According to r2SCAN meta-GGA, LaFe6Sn6 (#191) has an average partial charge on lanthanum by Bader partitioning of 1.25 e, an average partial charge on iron by Bader partitioning of 0.05 e and an average partial charge on tin by Bader partitioning of -0.26 e.
According to r²SCAN+rVV10, RbTlPaBr6 (#163) has an average partial charge on rubidium by Bader partitioning of 0.86 e, an average partial charge on thallium by Bader partitioning of 0.74 e, an average partial charge on protactinium by Bader partitioning of 2.32 e and an average partial charge on bromine by Bader partitioning of -0.65 e.
At the r²SCAN+rVV10 level, Cs3Ag2PbCl9 (#164) shows a calculated VBM–CBM gap of 0.00 eV.
According to r²SCAN+rVV10, RbAcTe4 (#125) has an average Bader volume of Rb of 29.9 Å³, an average Bader volume of Ac of 26.5 Å³ and an average Bader volume of Te of 44.2 Å³.
At the r2SCAN meta-GGA level, ZrRh2Cu (Fm-3m) shows a plasma frequency ω_p of 4.37 eV, a Fermi-surface rms average of v_F of 3.78 ×10⁵ m/s and a product of resistivity and mean free path of 10.6 ×10⁻¹⁶ Ω m².
According to r2SCAN meta-GGA, Eu2Rh5B4 (#69) has a Eu 5d contribution to N(E_F) in states per eV per Eu atom of 0.14, a Eu 4f contribution to N(E_F) in states per eV per Eu atom of 1.50, a Rh 4d contribution to N(E_F) in states per eV per Rh atom of 0.21 and a B 2p contribution to N(E_F) in states per eV per B atom of 0.13.
At the r2SCAN meta-GGA level, Sc3Ir4Al8 (Fm-3m) shows a wavelength at the reflectance minimum of 670 nm and a minimum reflectance of the dip of 39 %.
At the r2SCAN meta-GGA level, Nb2MoRh (#123) shows an atomic volume of 16.3 A^3/atom.
At the r²SCAN+rVV10 level, CsCuIrBr6 (#5) shows a calculated VBM–CBM gap of 0.30 eV.
At the r2SCAN meta-GGA level, Eu2Ti2O7 pyrochlore shows a pressure coefficient of the band gap dE_g/dP of 6.5 meV/GPa, a calculated derivative of the band gap with respect to ln V of -1.24 eV, a calculated V(∂E_g^dir/∂V) of -1.24 eV, a d ln M/d ln V of 0.17 and a K of 191 GPa.
According to r2SCAN meta-GGA, Y2CoNi3Si4 (#115) has a plasma frequency ω_p of 3.33 eV, a Fermi-surface rms average of v_F of 3.79 ×10⁵ m/s, a product of resistivity and mean free path of 18.3 ×10⁻¹⁶ Ω m², a minimum unscreened plasma frequency of 2.73 eV, a largest intraband plasma frequency of 3.60 eV and a resistivity–mean free path product along the best axis of 15.9 ×10⁻¹⁶ Ω m².
At the r2SCAN meta-GGA level, MnNi9Al2 (#123) shows a reflectance at 450 nm of 61 %, a reflectance at 550 nm of 65 %, a reflectance at 633 nm of 65 % and a reflectance at 650 nm of 64 %.